Calculated properties

MgPd14Sb (P4/mmm) by r²SCAN+SOC → DOS within ~0.4 eV of EF 1.074 states/eV per atom
PdSiGe2P2 (P1) by DFT-PBEsol → DOS within ~0.4 eV of EF 0.132 states/eV per atom, mixing energy relative to PdSi3P2 and PdGe3P2 in the P1 structure 12.14 meV per atom
Y2Sc6O (Fm-3m), boron on the oxygen site (B_O), 1 out of 4 by DFT-PBEsol → DOS within ~0.4 eV of EF 1.438 states/eV per atom
NiAs-type TiSe (P63/mmc), Hf substituting for Ti, 1 in 18 by r²SCAN+rVV10 → DOS within ~0.4 eV of EF 0.624 states/eV per atom